Calculated properties

We ran r²SCAN+rVV10 on cubic Ti6Ir7Al16 in No. 225 and found that its electronic density of states near the Fermi level (within about 0.4 eV) is 0.523 states/eV per atom.
When neutral H at an interstitial site in tetragonal TlCdF2Cl in No. 99 (30-atom supercell, referenced to the pure elements) is calculated with HSE06 (remark: doubtful: it includes the strain energy of another functional's geometry), the formation energy E_f is 2.15 eV.
We ran HSE06 on a neutral Hf antisite on the K site in cubic K2HfPoO6 in No. 225 (30-atom supercell, referenced to the pure elements) (remark: doubtful: it includes the strain energy of another functional's geometry) and found that its formation energy E_f is -1.84 eV.
When tetragonal Co3Si in No. 140 is calculated with HSE06 (remark: doubtful: it includes the strain energy of another functional's geometry), the formation enthalpy is -0.18 eV/atom.
We ran PBEsol on hexagonal Ta3CN2 in No. 187 and found that its electronic density of states near the Fermi level (within about 0.4 eV) is 0.374 states/eV per atom.
When As substituting for Cr in TiCr2 in Fd-3m (1 in 16) is calculated with PET-OMat-S (machine-learned potential), the substitution energy is -1.06 eV.
We ran PBEsol on the (001) facet of monoclinic RhNi5Cu6 in No. 10 (18.4 Å thin film) and found that its mean distance to the closest neighbouring atom is 2.451 Å, its slab thickness d between the centres of the outermost atoms is 16.44 Å and its smallest interatomic separation is 2.409 Å.
We ran HSE06 on a neutral Al antisite on the Mg site in hexagonal Mg3Y3CuZnAl in No. 174 (27 atoms/cell) and found that its electronic density of states near the Fermi level (within about 0.4 eV) is 0.502 states/eV per atom.
We ran optPBE-vdW on the (100) facet of tetragonal Ni7GaP2 in No. 139 (5.4 Å thin film) (remark: doubtful: it includes the strain energy of another functional's geometry) and found that its surface energy per unit area is 1.71 J/m².
We ran PET-OMat-S (machine-learned potential) on a neutral As-site vacancy (site 5 of 5) in monoclinic In7GaAs5Sb3 in No. 6 (32-atom supercell, referenced to the pure elements) (remark: doubtful) and found that its formation energy E_f is 2.00 eV.
We ran r2SCAN on a neutral Si antisite on the C site (site 3 of 3) in orthorhombic Mo4C3Si in No. 25 (32-atom supercell, referenced to the pure elements) and found that its formation energy E_f is 0.54 eV.
We ran LDA on trigonal AuInSb in No. 156 and found that its electronic density of states near the Fermi level (within about 0.4 eV) is 0.503 states/eV per atom.
We ran LDA on As substituting for Sb (site 4 of 4) in monoclinic Sb4Te3 in No. 12 (on 1 of 24 sublattice sites) and found that its calculated energy gap between occupied and unoccupied states is 0.000 eV.
When the (110) facet of tetragonal BaAu2Si in No. 141 (3.8 Å thin film) is calculated with LAK (remark: doubtful: it includes the strain energy of another functional's geometry), the surface energy per unit area is 0.49 J/m².
We ran SevenNet-0 (machine-learned potential) on a neutral Se antisite on the S site (site 2 of 4) in trigonal MgZn3S2Se2 in No. 156 (64-atom supercell, referenced to the pure elements) and found that its formation energy E_f is 0.13 eV.
When a neutral Cu self-interstitial in cubic Cu6BiO8 in No. 225 (30-atom supercell, referenced to the pure elements) is calculated with PBEsol, the formation energy E_f is 1.97 eV.
When a nanosheet of monoclinic ZrSn2S5Se in No. 8 (2L) is calculated with HISS, the CBM effective mass is 0.87 m_e.
We ran LDA on beta-W-type Nb3In and found that its electronic density of states near the Fermi level (within about 0.4 eV) is 1.319 states/eV per atom.
When monoclinic Sr6Te4SSe in No. 12 is calculated with BEEF-vdW (remark: doubtful: it includes the strain energy of another functional's geometry), the enthalpy of mixing ΔH_mix from the C2/m end members Sr6S5Se and Sr6Te5Se is 23.28 meV/atom.
When a neutral Sr vacancy in SrMgCu2 in P63/mmc (32-atom cell) is calculated with PBEsol, the electronic density of states near the Fermi level (within about 0.4 eV) is 0.465 states/eV per atom.
We ran PET-OMAD-S (machine-learned potential) on tetragonal Y3Zn2Ga in No. 123 and found that its formation enthalpy is -0.47 eV/atom.
We ran r²SCAN+SOC on the (010) facet of orthorhombic MoPd5 in No. 65 (17.4 Å thin film) and found that its surface energy per unit area is 1.53 J/m².
We ran LDA on the (100) facet of tetragonal TaMnPt2 in No. 139 (3.9 Å thin film) and found that its net magnetization is 0.99 Bohr magnetons per atom.
We ran HLE16 on triclinic In2Ga2Se5Te in No. 1 and found that its calculated largest eigenvalue gap in the neighborhood of the Fermi level is 0.737 eV and its calculated energy gap between occupied and unoccupied states is 0.737 eV.
When monoclinic AuAsTe4 in No. 12 is calculated with PET-OMat-S (machine-learned potential), the lowest zone-center optical phonon frequency (negative if imaginary) is 32.96 cm⁻¹.
We ran r2SCAN on Mg5Zn2In in Fmmm and found that its electronic density of states near the Fermi level (within about 0.4 eV) is 0.365 states/eV per atom.
When the (11-20) facet of rhombohedral TiTa2Ru4Al in No. 166 (8.7 Å thin film) is calculated with r2SCAN, the electronic density of states near the Fermi level (within about 0.2 eV) is 0.540 states/eV per atom.
When Ca substituting for Mg in tetragonal MgIn2SnAs4 in No. 121 (on 1 of 4 sublattice sites) is calculated with r²SCAN+SOC (remark: doubtful: it includes the strain energy of another functional's geometry), the substitution energy is -0.33 eV.
We ran HSE06 on Pd substituting for Ag in tetragonal Zr2AgIn in No. 123 (on 1 of 8 sublattice sites) (remark: doubtful: it includes the strain energy of another functional's geometry) and found that its substitution energy is -1.34 eV.
We ran DD-RSH-CAM on a neutral As-site vacancy in monoclinic Cs2AsTe3 in No. 14 (24 atoms/cell) and found that its calculated energy gap between occupied and unoccupied states is 1.010 eV, its M_tot per cell is 1 μ_B and its maximum site-projected spin moment is 0.233 μ_B.
We ran HSE06 on Ta substituting for Ga in cubic gallium(III) phosphide (on 1 of 16 sublattice sites) (remark: doubtful) and found that its calculated largest eigenvalue gap in the neighborhood of the Fermi level is 1.175 eV. Experimentally, GaP (F-43m) has a band gap of 2.2 eV (p-type).
When Se substituting for Br in Sr2TeBr2 in P-3m1 (1 in 12) is calculated with PBEsol+SOC, the M_tot per cell is 0.963 μ_B, the maximum site-projected spin moment is 0.320 μ_B and the maximum absolute local orbital moment is 0.012 μ_B.